DFT results

CsNaAl2Cl8 (R-3, no. 148) was studied in r2SCAN+rVV10, where its cesium 5p occupation number per atom equals 6.0, its centroid of the occupied Cs 5p PDOS (E_VBM = 0) equals -5.43 eV, its aluminum 3p occupation number per atom equals 1.5, its chlorine 3p occupation number per atom equals 5.5 and its centroid of the occupied Cl 3p PDOS (E_VBM = 0) equals -1.13 eV.